At the RPBE level, Ni solute at the Σ5(001) twist GB in bcc Mo (segregant areal density 1.01 nm^-2) (remark: the same calculation in r2SCAN missed its lab check) shows a segregation energy from its most stable site in bulk Mo (negative if bound) (most stable site) of -1.10 eV.